Calculated properties

We ran r2SCAN+rVV10//rev-vdW-DF2 on PH3* → PH2* + H* on the Al-terminated θ-CuAl2(001) surface (remark: the same calculation in rev-vdW-DF2 missed its lab check) and found that its forward barrier E_a,fwd, referenced to the adsorbed reactant is 0.68 eV and its E_TS relative to the gas-phase reactant is 0.10 eV. We ran ωB97M-V//ωB97X-D3(BJ) on the gas-phase protolysis Ir(MeCp)(chd) + HCOOH → Ir(HCOO)(chd) + MeCpH (MeCpH: 1-methylcyclopentadiene, chd: 1,3-cyclohexadiene) (remark: this method missed its lab check on activation energies) and found that its singlet TS enthalpy relative to isolated reactants (T = 298 K) is 141.6 kJ/mol. When the reaction Rh(cod)(Cp)* → Rh(cod)* + (Cp)* on Rh(111) precovered with 10.2 H per nm² (1.57 nm² cell, cod: 1,5-cyclooctadiene) is calculated with r2SCAN+rVV10//rev-vdW-DF2 (remark: the same calculation in rev-vdW-DF2 missed its lab check on clean surfaces' barriers; any barrier to entering the layer is left out; the saddle is mainly another motion than the bond's breaking; the slab's lower magnetic state isn't used), the E_TS relative to the gas-phase reactant is -1.00 eV. We ran DFT-PBEsol on P42/nmc tetragonal HfO2 containing 3.12% silicon on the metal sites (zero pressure, one Hf31SiO64 SQS) (remark: not checked against measurements) and found that its minimum pseudocubic lattice parameter is 5.038 Å, its intermediate edge length of the pseudocubic cell is 5.038 Å and its longest pseudocubic lattice constant is 5.166 Å.